Calculated properties

Task: estimate the r²SCAN result for Ba on Hf's site next to F on O's site in monoclinic HfO2 (space group P21/c) (charge -3, on the O site with 3 Hf at 2.04 to 2.14 Å, atom: Hf with 1 F at 2.04 Å and 6 O at 2.11 to 2.32 Å, 2.0 Å from the defect).
Answer: net Bader charge on Hf in the ground state 2.14 e and change in Hf Bader charge relative to the perfect crystal -0.51 e